Computed values

4H-SiC, silicon-on-carbon antisite defect paired with a vanadium dopant on a silicon site, 4H polytype, +2 charge state, spin-1/2, both on h sites (C and Si), roughly Cs symmetry by DD-PBE0 on HSE06 geometries -> summed spin population Σρ(C) 0.11 electrons, summed spin population Σρ(Si) 0.06 electrons, summed spin population Σρ(V) 0.83 electrons